Simulation summary

formula & space group & case & functional & remark & result \\
\hline
beta-SrCN2 & R-3m & (11-20) surface, 7.9 Å film & r2SCAN+rVV10 & - & ionization potential (IP) 4.2 eV \\
TiMoSSe3 & P-6m2 & Sb substituting for Ti, 1 in 6 & SG4 & doubtful: it includes the strain energy of another functional's geometry & substitution energy E$_{sub}$ 3.9 eV \\
Rb$_{2}$CrF$_{6}$ & Fm$\bar{3}$m & - & r²SCAN & doubtful: the run may have ended in a false, metastable or unconverged electronic or spin state & electronic DOS in a window of about ±0.4 eV centered on the Fermi energy 0.465 states/eV per atom; largest local spin magnetic moment μ$_{spin}$ 1.773 Bohr magnetons \\
V$_{5}$RhPt$_{4}$ & P4/mmm & Zn at the Pt position (Zn$_\text{Pt}$) (site 1 of 2), 25% Zn & BEEF-vdW & - & electronic DOS in a window of about ±0.4 eV centered on the Fermi energy 0.939 states/eV per atom \\